First-principles data

* monoclinic ZrO₂, zirconium-site gallium (GaZr), charge 0, spin 1/2, about C1 symmetry, nucleus: Zr with 7 O at 2.03 to 2.28 Å, 2.28 Å from the atom with the most spin: PBEsol on HSE06 geometries (remark: a lower, rearranged state exists; the isotropic part lacks core polarization) axial hyperfine parameter b of ⁹¹Zr (defined by A∥ = a + 2b) 0.40 MHz